Calculated properties

Crystal & Space group & Case & Method & Remark & Result \\
\hline
MgKP3O9 & P-6c2, no. 188 & O(i) defect & r2SCAN with HSE06 band edges & further charges may be stable & N_unpaired (q = 0) 0.00; N_unpaired (q = -1) 1; N_unpaired (q = -2) 0.00 \\
tetragonal lanthanum oxide fluoride & P4/nmm, no. 129 & V(La) defect & r2SCAN with HSE06 band edges & - & N_unpaired (q = +1) 0.00; N_unpaired (q = 0) 1; N_unpaired (q = -1) 0.00; N_unpaired (q = -2) 1; N_unpaired (q = -3) 0.00 \\
KBaYSi2O7 & P21/c & K vacancy & r2SCAN with HSE06 band edges & further charges may be stable & N_unpaired (q = 0) 1; N_unpaired (q = -1) 0.00 \\
Li8Nb2O9 & P-1 & Co on Li's site, site 2i at 0.29 0.63 0.05 & r2SCAN with HSE06 band edges & further charges may be stable & N_unpaired (q = +4) 2; N_unpaired (q = +3) 1; N_unpaired (q = +2) 0.00; N_unpaired (q = +1) 3; N_unpaired (q = 0) 2 \\
magnesium thioaluminate (MgAl2S4) & R-3m, no. 166 & S(Al) defect & r2SCAN+rVV10 with HSE06 band edges & - & N_unpaired (q = +1) 0.00; N_unpaired (q = 0) 1; N_unpaired (q = -1) 0.00; N_unpaired (q = -2) 1; N_unpaired (q = -3) 0.00 \\
KBOF2 & P21/c, no. 14 & V(K) defect, crystallographic site 4e, x/a = 0.1, y/b = 0.09, z/c = 0.43 & r2SCAN with HSE06 band edges & further charges may be stable & N_unpaired (q = 0) 1; N_unpaired (q = -1) 0.00 \\
GeSiS4 & I-4, no. 82 & Sb(Ge) defect & r2SCAN with HSE06 band edges & - & N_unpaired (q = +1) 0.00; N_unpaired (q = 0) 1; N_unpaired (q = -1) 0.00 \\
SrY2Si3O10 & P-1 & Al on Si's site, site 2i at 0.17 0.86 0.33 & r2SCAN with HSE06 band edges & further charges may be stable & N_unpaired (q = 0) 1; N_unpaired (q = -1) 0.00 \\